[PBEsol] C2 Nb1 Ta1 [No. 164]: formation enthalpy = -0.7 eV atom⁻¹